{"compound": "AlN", "system": "Na_Al, charge 0, spin 1, about Cs symmetry, nucleus: N with 3 Al at 1.88 to 1.91 Å and 1 Na at 2.21 Å, with the most spin, mean of 2 alike", "method": "r2SCAN on HSE06 geometries", "quadrupolar coupling constant CQ for nitrogen-14 [MHz]": 4.81, "net spin within the atom's Voronoi cell [electrons]": 0.699}
{"compound": "GaN", "system": "Li_Ga-F_i associate, charge -2, spin 1/2, about Cs symmetry, nucleus: N with 4 Ga at 1.93 to 1.98 Å, 2.84 Å from the atom with the most spin, mean of 2 alike", "method": "r2SCAN on HSE06 geometries", "quadrupolar coupling constant CQ for nitrogen-14 [MHz]": -0.44, "net spin within the atom's Voronoi cell [electrons]": 0.018}